formula; symmetry; method; cell volume per atom [Å³ per atom]
monoclinic La6GeSb2S3; C2/m; r2SCAN+rVV10; 29